Computed values

HSE predicts that N on the C site paired with Ti on the Si site (NC–TiSi) in 4H-silicon carbide [P63mc, #186] (4H polytype, charge 0, spin 1/2, on the hexagonal site of C and the quasi-cubic site of Si, about Cs symmetry, nucleus: Si with 4 C at 1.83 to 1.90 Å, 3.11 Å from the atom with the most spin, mean of 2 alike) (remark: rough, as it's sensitive to the k-mesh; the isotropic part lacks core polarization) has an A_iso(²⁹Si) of -26.7 MHz and an anisotropic ²⁹Si hyperfine constant b (A∥ = a + 2b) of -1.40 MHz.